Calculated properties

LDA run on trigonal Mg2ZnO3 in P-3m1, neutral H_i, 24-atom supercell under +3% (0001) biaxial strain ({111} of the parent cubic lattice), pure-element chemical potentials (remark: doubtful: it includes the strain energy of another functional's geometry) finished: defect formation energy = 2.15 eV
r2SCAN+rVV10 run on Sn2S3Te in P3m1, Bi substituting for Te, 1 in 4 finished: density of states within about 0.4 eV of the Fermi level = 0.259 states/eV per atom
PBE run on ZrNb3C4 in R-3m, neutral C interstitial, 32-atom cell finished: density of states within about 0.4 eV of the Fermi level = 0.323 states/eV per atom
PET-MAD-S 1.6+D3(BJ) (machine-learned potential) run on monoclinic Ga3Te2S in C2/m finished: energy of formation = -0.53 eV/atom
AM05 run on rhombohedral cesium oxide in R-3m, (11-20) facet, 10.7 Å slab finished: electron affinity = 0.50 eV; vs observed: Cs2O (R-3m): electron affinity 0.6 eV (n-type)
r2SCAN run on hexagonal MgYTl in P-62m, (10-10) facet, 19.6 Å slab finished: density of states within about 0.2 eV of the Fermi level = 0.441 states/eV per atom
HSE06@PBE run on RbAuBr3 in C2/m, (010) surface, 11.2 Å film finished: calculated band gap = 1.64 eV
PBEsol run on tetragonal WPt3 in I4/mmm, (100) facet, 3.9 Å slab finished: calculated band gap = 0.00 eV